{"formula": "Sr12P5N2", "sg": "#12", "xc": "r²SCAN+rVV10", "electronic DOS at the Fermi energy [per eV per atom]": 0.19}
{"formula": "K4GaCl5", "sg": "I4/m", "xc": "r²SCAN+rVV10 shifted to the HSE06 gap", "real part of the refractive index at 589 nm with the electric field perpendicular to c": 1.71, "index of refraction for c-polarized light (589 nm)": 1.75}